Computed values

| Compound | Space group | System | Functional | Remark | Defect formation enthalpy with the Fermi energy at midgap [eV] |
|---|---|---|---|---|---|
| Cu2B2SeS3 | No. 5 | Be on the B site (BeB), Δμ at the growth limit of lowest defect ΔHf | r²SCAN with HSE06 band edges | - | -0.34 |
| Rb3Ac2BiS6 | No. 12 | Rb on the Ac site (RbAc), Δμ at the growth limit of lowest defect ΔHf | r²SCAN+rVV10 with HSE06 band edges | further charges may be stable | -0.18 |
| BaBiBS4 | C2/m | F on S's site, site 8j at 0.14 0.25 0.57, in the growth that favours it most | r²SCAN with HSE06 band edges | - | 0.10 |
| orthorhombic SiAs2 | Pbam | Ge on As's site, site 4h at 0.1 0.61 0.5, in the growth that favours it most | r²SCAN+rVV10 with HSE06 band edges | - | 0.64 |
| MgZn3S4 | No. 121 | Li on the Zn site (LiZn), Wyckoff 4d, x = 0, y = 0.5, z = 0.25, most favourable chemical potentials for this defect | r²SCAN with HSE06 band edges | further charges may be stable | -0.05 |
| Ag2In2Te3S | C2 | Te on S's site, in the growth that favours it most | r²SCAN+rVV10 with HSE06 band edges | - | -0.10 |
| PrOBr | No. 129 | S on the Br site (SBr), Δμ at the growth limit of lowest defect ΔHf | r²SCAN+rVV10 with HSE06 band edges | - | 0.35 |
| ScSe2 | C2/m | Cl on Se's site, site 4i at 0.19 0 0.72, in the growth that favours it most | r²SCAN with HSE06 band edges | - | 0.84 |
| zinc-blende GaN | - | Si on the N site (SiN), Δμ at the growth limit of lowest defect ΔHf | r²SCAN with HSE06 band edges | - | 6.50 |
| SnZnCuAgSe4 | I-4 | substitutional Pr impurity at the Ag site, in the growth that favours it most | r²SCAN+rVV10 with HSE06 band edges | further charges may be stable | 2.50 |
| SrCu2GeS4 | No. 154 | vacancy on the Sr sublattice (VSr), Δμ at the growth limit of lowest defect ΔHf | r²SCAN with HSE06 band edges | further charges may be stable | 0.59 |
| Ag2Ga2TeS3 | No. 5 | vacancy on the Ag sublattice (VAg), Δμ at the growth limit of lowest defect ΔHf | r²SCAN with HSE06 band edges | further charges may be stable | 0.20 |
| Cu2GaAlO4 | P-3m1 | N on O's site, site 2d at 1/3 2/3 0.09, in the growth that favours it most | r²SCAN with HSE06 band edges | further charges may be stable | 2.94 |
| Ag2HgGeTe2S2 | C2 | N on Te's site, in the growth that favours it most | r²SCAN+rVV10 with HSE06 band edges | - | 3.19 |
| In6TeO12 | No. 148 | Sn on the In site (SnIn), Δμ at the growth limit of lowest defect ΔHf | r²SCAN with HSE06 band edges | - | -0.97 |
| K2Ge(IO3)6 | No. 148 | Ga on the Ge site (GaGe), reservoirs: phases into which the host would decompose | r²SCAN with HSE06 band edges | - | -0.52 |